Calculated properties

We ran DFT-r2SCAN on Al₂Au₉Ca₃ in Immm and found that its reflectance (450 nm) is 63 %, its reflectance (550 nm) is 68 %, its reflectance (633 nm) is 68 % and its reflectance (650 nm) is 69 %.